{"compound": "AlZnCu", "space_group": "P21/m", "method": "DFT (r2SCAN)", "states at the Fermi level per eV per atom of its element (Cu 3d)": 0.046, "states at the Fermi level per eV per atom of its element (Zn 3d)": 0.006, "states at the Fermi level per eV per atom of its element (Al 3p)": 0.18}
{"compound": "Mg6Sc5Y", "space_group": "Immm", "method": "DFT (r2SCAN)", "states at the Fermi level per eV per atom of its element (Y 4d)": 1.67, "states at the Fermi level per eV per atom of its element (Sc 3d)": 1.89}
{"compound": "Ir2Ac4S", "space_group": "R-3m", "method": "r2SCAN+rVV10", "states at the Fermi level per eV per atom of its element (Ac 6d)": 0.17, "states at the Fermi level per eV per atom of its element (Ac 5f)": 0.023, "states at the Fermi level per eV per atom of its element (Ir 5d)": 0.020, "states at the Fermi level per eV per atom of its element (S 3p)": 0.012}
{"compound": "CuY4Se3", "space_group": "Cmmm", "method": "DFT (r2SCAN)", "states at the Fermi level per eV per atom of its element (Y 4d)": 0.93, "states at the Fermi level per eV per atom of its element (Cu 3d)": 0.081, "states at the Fermi level per eV per atom of its element (Se 4p)": 0.10}
{"compound": "Pd2YLiP2", "space_group": "P-3m1", "method": "DFT (r2SCAN)", "states at the Fermi level per eV per atom of its element (Y 4d)": 0.46, "states at the Fermi level per eV per atom of its element (Pd 4d)": 0.36, "states at the Fermi level per eV per atom of its element (P 3p)": 0.48}
{"compound": "In2Ti3Mg3", "space_group": "Amm2", "method": "DFT (r2SCAN)", "states at the Fermi level per eV per atom of its element (Ti 3d)": 0.67, "states at the Fermi level per eV per atom of its element (In 5s)": 0.011, "states at the Fermi level per eV per atom of its element (In 5p)": 0.23}
{"compound": "YNiCu11", "space_group": "C2/m", "method": "DFT (r2SCAN)", "states at the Fermi level per eV per atom of its element (Y 4d)": 0.71, "states at the Fermi level per eV per atom of its element (Ni 3d)": 0.60, "states at the Fermi level per eV per atom of its element (Cu 3d)": 0.11}
{"compound": "Ni9GaSb2", "space_group": "P4/mmm", "method": "DFT (r2SCAN)", "states at the Fermi level per eV per atom of its element (Ni 3d)": 0.41, "states at the Fermi level per eV per atom of its element (Ga 4s)": 0.005, "states at the Fermi level per eV per atom of its element (Ga 4p)": 0.094, "states at the Fermi level per eV per atom of its element (Sb 5s)": 0.007, "states at the Fermi level per eV per atom of its element (Sb 5p)": 0.25}
{"compound": "BiSc4SbTe2", "space_group": "P2/m", "method": "r2SCAN+rVV10", "states at the Fermi level per eV per atom of its element (Te 5p)": 0.069}
{"compound": "CuAg2Te2S6", "space_group": "C2/m", "method": "DFT (r2SCAN)", "states at the Fermi level per eV per atom of its element (Ag 4d)": 0.18, "states at the Fermi level per eV per atom of its element (Cu 3d)": 0.56, "states at the Fermi level per eV per atom of its element (Te 5s)": 0.054, "states at the Fermi level per eV per atom of its element (Te 5p)": 0.042, "states at the Fermi level per eV per atom of its element (S 3p)": 0.33}
{"compound": "Al4Fe2Sc", "space_group": "I4/mmm", "method": "DFT (r2SCAN)", "states at the Fermi level per eV per atom of its element (Sc 3d)": 1.16, "states at the Fermi level per eV per atom of its element (Fe 3d)": 0.81, "states at the Fermi level per eV per atom of its element (Al 3p)": 0.17}
{"compound": "Ag6YO8Cl", "space_group": "Fm-3m", "method": "DFT (r2SCAN)", "states at the Fermi level per eV per atom of its element (Ag 4d)": 0.66, "states at the Fermi level per eV per atom of its element (Y 4d)": 0.13, "states at the Fermi level per eV per atom of its element (Cl 3p)": 0.15, "states at the Fermi level per eV per atom of its element (O 2p)": 0.58}
{"compound": "In5Pt2Sr", "space_group": "Immm", "method": "DFT (r2SCAN)", "states at the Fermi level per eV per atom of its element (Sr 4d)": 0.23, "states at the Fermi level per eV per atom of its element (Pt 5d)": 0.17, "states at the Fermi level per eV per atom of its element (In 5s)": 0.042, "states at the Fermi level per eV per atom of its element (In 5p)": 0.24}
{"compound": "CoCrV4", "space_group": "P4/mmm", "method": "DFT (r2SCAN)", "states at the Fermi level per eV per atom of its element (V 3d)": 0.72, "states at the Fermi level per eV per atom of its element (Cr 3d)": 0.49, "states at the Fermi level per eV per atom of its element (Co 3d)": 0.38}
{"compound": "ordered In0.3Ga0.7", "space_group": "C2/m", "method": "DFT (r2SCAN)", "states at the Fermi level per eV per atom of its element (In 5s)": 0.085, "states at the Fermi level per eV per atom of its element (In 5p)": 0.29, "states at the Fermi level per eV per atom of its element (Ga 4s)": 0.066, "states at the Fermi level per eV per atom of its element (Ga 4p)": 0.29}
{"compound": "In3Hg4Li4", "space_group": "P2/m", "method": "DFT (r2SCAN)", "states at the Fermi level per eV per atom of its element (Hg 5d)": 0.012, "states at the Fermi level per eV per atom of its element (In 5s)": 0.095, "states at the Fermi level per eV per atom of its element (In 5p)": 0.51}
{"compound": "Sr2NiIn2Sn4", "space_group": "I4/mmm", "method": "DFT (r2SCAN)", "states at the Fermi level per eV per atom of its element (Sr 4d)": 0.32, "states at the Fermi level per eV per atom of its element (Ni 3d)": 0.58, "states at the Fermi level per eV per atom of its element (In 5s)": 0.099, "states at the Fermi level per eV per atom of its element (In 5p)": 0.23, "states at the Fermi level per eV per atom of its element (Sn 5s)": 0.079, "states at the Fermi level per eV per atom of its element (Sn 5p)": 0.38}
{"compound": "Ca8IrPd2", "space_group": "Cm", "method": "DFT (r2SCAN)", "states at the Fermi level per eV per atom of its element (Ca 3d)": 0.40, "states at the Fermi level per eV per atom of its element (Ir 5d)": 0.20, "states at the Fermi level per eV per atom of its element (Pd 4d)": 0.064}
{"compound": "Pt4MgY2Si3", "space_group": "P-4m2", "method": "DFT (r2SCAN)", "states at the Fermi level per eV per atom of its element (Y 4d)": 0.65, "states at the Fermi level per eV per atom of its element (Pt 5d)": 0.31, "states at the Fermi level per eV per atom of its element (Si 3p)": 0.33}
{"compound": "Mg2AgZnGa", "space_group": "P21/m", "method": "DFT (r2SCAN)", "states at the Fermi level per eV per atom of its element (Ag 4d)": 0.030, "states at the Fermi level per eV per atom of its element (Zn 3d)": 0.006, "states at the Fermi level per eV per atom of its element (Ga 4s)": 0.070, "states at the Fermi level per eV per atom of its element (Ga 4p)": 0.37}
{"compound": "SnInCaSr", "space_group": "F-43m", "method": "DFT (r2SCAN)", "states at the Fermi level per eV per atom of its element (Sr 4d)": 0.40, "states at the Fermi level per eV per atom of its element (Ca 3d)": 0.35, "states at the Fermi level per eV per atom of its element (In 5s)": 0.039, "states at the Fermi level per eV per atom of its element (In 5p)": 1.04, "states at the Fermi level per eV per atom of its element (Sn 5s)": 0.089, "states at the Fermi level per eV per atom of its element (Sn 5p)": 0.31}
{"compound": "Co2La2Ge2C", "space_group": "C2/m", "method": "DFT (r2SCAN)", "states at the Fermi level per eV per atom of its element (La 5d)": 0.46, "states at the Fermi level per eV per atom of its element (La 4f)": 0.087, "states at the Fermi level per eV per atom of its element (Co 3d)": 0.67, "states at the Fermi level per eV per atom of its element (Ge 4s)": 0.018, "states at the Fermi level per eV per atom of its element (Ge 4p)": 0.29, "states at the Fermi level per eV per atom of its element (C 2p)": 0.18}
{"compound": "La8P3NSe4", "space_group": "R-3m", "method": "r2SCAN+rVV10", "states at the Fermi level per eV per atom of its element (La 5d)": 0.55, "states at the Fermi level per eV per atom of its element (La 4f)": 0.081, "states at the Fermi level per eV per atom of its element (P 3p)": 0.056, "states at the Fermi level per eV per atom of its element (N 2p)": 0.036, "states at the Fermi level per eV per atom of its element (Se 4p)": 0.058}
{"compound": "ZnCuRhSc", "space_group": "F-43m", "method": "DFT (r2SCAN)", "states at the Fermi level per eV per atom of its element (Sc 3d)": 0.69, "states at the Fermi level per eV per atom of its element (Rh 4d)": 0.52, "states at the Fermi level per eV per atom of its element (Cu 3d)": 0.10, "states at the Fermi level per eV per atom of its element (Zn 3d)": 0.010}